DFT results

We ran DFT (r2SCAN) on a Ga atom (bonded to 4 O; 3.71 Å from the defect) at interstitial H (charge +1; as a hydroxyl; nearest metals Zn at 2.3 Å, Zn at 2.4 Å, In at 2.5 Å, Ga at 2.7 Å and Ga at 3.4 Å) in low-density a-InGaZnO₄ model with ρ = 5.53 g·cm⁻³ (remark: such values missed their lab check; a learned potential made the glass) and found that its C_Q(⁷¹Ga) is 12.9 MHz and its electric field gradient asymmetry parameter is 0.71.